Calculated properties

When B1 yttrium monotelluride is calculated with r2SCAN+rVV10, the charge-current spin polarization P_j (majority spin positive) is 0.00 %, the √⟨v_F²⟩ is 8.28 10⁵ m/s, the minimum plasma frequency over all directions is 5.93 eV, the resistivity–mean free path product is 12.0 10⁻¹⁶ Ω m², the ρ × λ (best axis) is 12.0 10⁻¹⁶ Ω m² and the ρ_0λ along the worst transport axis is 12.0 10⁻¹⁶ Ω m².
When Sc3CBi (space group Pm-3m) is calculated with r2SCAN, harmonic, the min. optical phonon freq. at Γ (DFT-r2SCAN, neg. if imag.) is 122 cm⁻¹, the r2SCAN maximum zone-center phonon frequency without the nonanalytic correction is 478 cm⁻¹, the lowest r2SCAN phonon frequency at zone-boundary points q = G/2 (negative if imaginary) is 30 cm⁻¹, the r2SCAN most negative phonon frequency (0 if no imaginary modes) is 0 cm⁻¹, the maximum phonon frequency (r2SCAN) is 515 cm⁻¹ and the mean phonon wavenumber at the r²SCAN level is 227 cm⁻¹.